Computed values

Zr diffusing along the Σ11 (113)[1-10] STGB of fcc Al
functional: r2SCAN
remark: this method missed its lab check
E_seg relative to the most stable bulk Al site (negative = bound): -0.46 eV